[r²SCAN] Si1 Ti1 (space group Pnma), I bound to the Ti vacancy, I surrounded by 6 Si and 4 Ti, with matrix Si pushed off the lattice sites: shortest I-Si interatomic distance = 2.52 Å, shortest I-Ti interatomic distance = 2.65 Å, I–vacancy distance (vacancy on the nearest ideal Si site) = 1.16 Å, distance from I to the nearest Ti vacancy = 1.4 Å